DFT results

| Compound | Space group | System | Method | Remark | Result |
|---|---|---|---|---|---|
| BaAu10In2 | Fmmm | - | r²SCAN | - | EFG asymmetry parameter η at the Ba site 0.77 |
| Al2ZnTi6 | C2/m, #12 | - | r²SCAN | - | number of electrons outside the atoms per formula unit 0.31 |
| Pt2Fe | Cmcm, #63 | - | r²SCAN+SOC | - | magnetocrystalline anisotropy coefficient 2.07 MJ/m³; magnetocrystalline energy 0.56 meV per magnetic atom; anisotropy field 4.9 T; hardness parameter κ 1.51; theoretical (BH)_max 226 kJ/m³ |
| X2-Lu2SiO5 | - | p-type conduction | r²SCAN+SOC | The holes are so heavy that they may hop rather than move in bands, which the calculation assumes | peak thermoelectric power factor per relaxation time at 900 K 8.9 ×10¹⁰ W/(m K² s) |
| MnPtAu6 | C2/m | - | r²SCAN | - | electric field gradient Vzz at Pt -2.10 ×10²¹ V/m²; EFG asymmetry parameter η at the Pt site 0.49 |
| C16H12K2O6 | P21/c, #14 | chlorine at the oxygen position, site 4e at 0.08 0.66 0.32, in equilibrium with the phases into which the crystal would decompose | r²SCAN+rVV10 with HSE06 band edges | - | E_f(q = +1, EF = E_VBM) 0.37 eV |
| PtPdHf2 | Amm2, #38 | - | r²SCAN | - | electric field gradient Vzz at Pt 31.8 ×10²¹ V/m²; EFG asymmetry parameter η at the Pt site 0.22 |
| Au2RbCs4H | C2/m, #12 | - | r²SCAN | - | number of electrons outside the atoms per formula unit 0.12 |
| ZrSrGe2O7 | C2, #5 | - | r²SCAN | - | rms displacement of Ge along the a axis at 298 K 0.066 angstrom; root mean square displacement (RMSD) of Ge along the crystallographic b axis at 298 K 0.070 angstrom; Ge c-axis RMS displacement at 298 K 0.066 angstrom; rms displacement of O along the a axis at 298 K 0.095 angstrom; root mean square displacement (RMSD) of O along the crystallographic b axis at 298 K 0.091 angstrom; O c-axis RMS displacement at 298 K 0.099 angstrom |
| Ir4LaSr | F-43m, #216 | - | r²SCAN | - | shear modulus G 44.3 GPa; modulus of elasticity 123 GPa; universal elastic anisotropy index 0.01 |
| KHgRuCl6 | P312 | - | r²SCAN+rVV10 | - | size of the Hg NMR quadrupolar coupling CQ 85.7 MHz; frequency of the uppermost Hg NQR line 42.8 MHz; electric field gradient Vzz at Ru 17.8 ×10²¹ V/m²; EFG asymmetry parameter η at the Ru site 0.07; size of the Ru NMR quadrupolar coupling CQ 198 MHz; frequency of the uppermost Ru NQR line 59.2 MHz |
| NdBr3 | Cmcm | - | r²SCAN+rVV10 and r²SCAN | - | hole polaron effective mass 2.2 m0 |
| Ti2Al2BaO8 | P-3, #147 | CB electrons | HSE06+SOC | The electrons are so heavy that they may hop rather than move in bands, which the calculation assumes | thermoelectric power at 900 K and a carrier density of 1e+18 cm⁻³ -876 μV K⁻¹; thermoelectric power at 900 K and a carrier density of 1e+19 cm⁻³ -678 μV K⁻¹; thermoelectric power at 900 K and a carrier density of 1e+20 cm⁻³ -479 μV K⁻¹; thermoelectric power at 900 K and a carrier density of 1e+21 cm⁻³ -280 μV K⁻¹ |
| FeNiP4 | P2/m | - | r²SCAN+SOC | - | magnetocrystalline anisotropy coefficient 0.027 MJ/m³; magnetocrystalline energy 0.013 meV per magnetic atom |
| stibiocolumbite (NbSbO4) | - | interstitial oxygen, in the growth that favours it most | r²SCAN with HSE06 band edges | further charges may be stable | E_f(q = +2, EF = E_VBM) 0.21 eV; E_f(q = +1, EF = E_VBM) 1.32 eV |
| MnBa2S4 | I4/mmm, #139 | - | r²SCAN+SOC | - | magnetocrystalline anisotropy coefficient -0.088 MJ/m³; magnetocrystalline energy -0.095 meV per magnetic atom |
| Cr2CoRu | Immm | - | r²SCAN+SOC | - | m_orb(Cr) for M ∥ c -0.016 μB; m_orb(Ru) for M ∥ c 0.050 μB; Cr orbital moment for magnetization along the b axis -0.005 μB; Co orbital moment for magnetization along the b axis 0.064 μB; Ru orbital moment for magnetization along the b axis 0.049 μB |
| Ni4CoW | C2/m, #12 | - | r²SCAN+SOC | - | μ_orb of W (spins ∥ [4 0 −3]) -0.034 μB; μ_orb of Co (spins ∥ [4 0 −3]) 0.092 μB; W orbital moment for magnetization along the b axis -0.031 μB |
| AuCu2Br8 | C2/m, #12 | - | r²SCAN+U+rVV10 | - | electric field gradient Vzz at Au -6.17 ×10²¹ V/m²; EFG asymmetry parameter η at the Au site 0.03 |
| BaAuGe | P213 | - | r²SCAN | - | size of the Au NMR quadrupolar coupling CQ 507 MHz; frequency of the uppermost Au NQR line 254 MHz; electric field gradient Vzz at Ge -1.60 ×10²¹ V/m²; size of the Ge NMR quadrupolar coupling CQ 7.56 MHz; frequency of the uppermost Ge NQR line 1.26 MHz |
| MoZnO4 | P-1, #2 | p-type conduction | HSE06+SOC | The holes are so heavy that they may hop rather than move in bands, which the calculation assumes | peak thermoelectric power factor per relaxation time at room temperature 4.2 ×10¹⁰ W/(m K² s); peak thermoelectric power factor per relaxation time at 600 K 5.2 ×10¹⁰ W/(m K² s); peak thermoelectric power factor per relaxation time at 900 K 5.9 ×10¹⁰ W/(m K² s) |
| Ni2Pd | I4/mmm | - | r²SCAN+SOC | - | magnetocrystalline anisotropy coefficient -0.42 MJ/m³; magnetocrystalline energy -0.047 meV per magnetic atom |
| AuMn2Ti3 | P4/mmm, #123 | - | r²SCAN | - | size of the Au NMR quadrupolar coupling CQ 214 MHz; frequency of the uppermost Au NQR line 107 MHz |
| Sn2CoLa2 | C2/m, #12 | - | r²SCAN | - | AFM ordering temperature (TN) 98 K; mean-field transition temperature TMF 128 K; Weiss temperature θW 8.7 K; bandwidth of spin-wave excitations 105 meV; maximum magnon velocity 38 km s⁻¹ |